{"compound": "cubic Se", "space_group": "Pm-3m", "method": "DFT (PBEsol)", "D_calc [g/cm3]": 6.061, "average nearest-neighbor distance ⟨d_NN⟩ [Å]": 2.786, "mean separation ⟨d⟩ between selenium and its 6 closest neighbors [Å]": 2.787, "measured": "Se (hexagonal, P3121): density = 4.8088 g/cm³ (299 K, X-ray density)"}
{"compound": "trigonal Cu6BrCl5", "space_group": "P31m", "method": "DFT (PBE)", "D_calc [g/cm3]": 4.304, "average nearest-neighbor distance ⟨d_NN⟩ [Å]": 2.348, "a-axis length [Å]": 6.680, "c-axis lattice parameter [Å]": 6.374, "mean separation ⟨d⟩ between chlorine and its 4 closest neighbors [Å]": 2.352, "mean separation ⟨d⟩ between bromine and its 4 closest neighbors [Å]": 2.474}
{"compound": "Sc4AlGa3O12", "space_group": "R3", "method": "DFT (PBEsol)", "D_calc [g/cm3]": 4.798, "average nearest-neighbor distance ⟨d_NN⟩ [Å]": 1.975, "a-axis length [Å]": 5.131, "c-axis lattice parameter [Å]": 27.69, "mean separation ⟨d⟩ between aluminum and its 6 closest neighbors [Å]": 1.952, "mean separation ⟨d⟩ between gallium and its 6 closest neighbors [Å]": 2.027}
{"compound": "orthorhombic Mn3CoIr2Ge6 (manganese cobalt iridium germanide)", "space_group": "Cmmm", "method": "DFT (PBEsol)", "D_calc [g/cm3]": 9.508, "average nearest-neighbor distance ⟨d_NN⟩ [Å]": 2.466, "a-axis length [Å]": 5.265, "lattice parameter b [Å]": 8.760, "c-axis lattice parameter [Å]": 7.907, "mean separation ⟨d⟩ between cobalt and its 10 closest neighbors [Å]": 2.527}